When ZrLa (Pbcm, no. 57) is calculated with r²SCAN, the states at the Fermi level is 1.21 per eV per atom.
When In4Pt3Pd (R3, no. 146) is calculated with r²SCAN, the states at the Fermi level is 0.28 per eV per atom.
We ran r²SCAN on W4Fe3N8 (C2/m, no. 12) and found that its states at the Fermi level is 0.27 per eV per atom.
When Ru5MnSc4 (P4/mmm, no. 123) is calculated with r²SCAN, the states at the Fermi level is 0.60 per eV per atom.